First-principles data

compound, case, functional, distance between the H and F atoms of the bond being made [Å], Mayer bond order (MBO) of the H–F bond being formed
the transition state of the gas-phase protolysis WF6 + (CH3)2NNH2 → W(CH3N(CH3)NH)F5 + HF, singlet path, ωB97X-D3(BJ), 1.18, 0.46